| compound | symmetry | method | real part ε$_{1}$ of the complex permittivity for 633 nm light | imaginary part of the dielectric constant at a wavelength of 633 nm |
|---|---|---|---|---|
| Ba2InGa3Al4 | P-4m2 | r²SCAN | 4.1 | 29 |
| LaCoZn$_{2}$Ga | P4/mmm | r²SCAN | 6.5 | 21 |